First-principles data

Crystal; Space group; System; Theory; Result
In2GaAl2As5; R3m; (11-20) surface, 6.2 Å film; PBEsol; "average nearest-neighbor distance 2.484 angstrom; z_max − z_min of the slab's atomic positions 4.845 angstrom; smallest interatomic separation 2.430 angstrom"
TiSi2; -; (001)-oriented slab, ~8 Å thick, outermost Ti replaced by Hf; PBEsol; "average nearest-neighbor distance 2.565 angstrom; separation of the outermost nuclei along the surface normal 6.740 angstrom; nearest-neighbor distance between a substituted site and the rest of the film 2.685 angstrom"
Hf3SSe5; Cm, monoclinic; isolated sheet, 1L; r²SCAN+D3(BJ); "average nearest-neighbor distance 2.624 angstrom; separation of the outermost nuclei along the surface normal 3.161 angstrom; a-axis length 3.743 angstrom; lattice constant b 19.41 angstrom"
InAs; -; (110)-oriented slab, ~9 Å thick, outermost As replaced by Sb; PBEsol; "average nearest-neighbor distance 2.651 angstrom; separation of the outermost nuclei along the surface normal 7.558 angstrom; nearest-neighbor distance between a substituted site and the rest of the film 2.764 angstrom"
PtCrSb2 (10-10) surface; P-3m1, trigonal; 3.6 Å thick film; PBEsol; "average nearest-neighbor distance 2.657 angstrom; z_max − z_min of the slab's atomic positions 2.091 angstrom; smallest interatomic separation 2.635 angstrom"
VTaTe4; P2/m, monoclinic; isolated sheet, number of layers: 2; PBE+D3(BJ); "average nearest-neighbor distance 2.720 angstrom; separation of the outermost nuclei along the surface normal 10.16 angstrom; average spacing between adjacent layers 6.558 angstrom"
Ti3NbN4 (100) surface; I4/mmm, tetragonal; 10.7 Å thick film; PBE; "average nearest-neighbor distance 2.089 angstrom; z_max − z_min of the slab's atomic positions 8.862 angstrom; smallest interatomic separation 2.022 angstrom"
CuO (101) surface; P4_2/mmc, tetragonal; 5.1 Å thick film; PBEsol; "average nearest-neighbor distance 1.837 angstrom; z_max − z_min of the slab's atomic positions 3.485 angstrom; smallest interatomic separation 1.813 angstrom"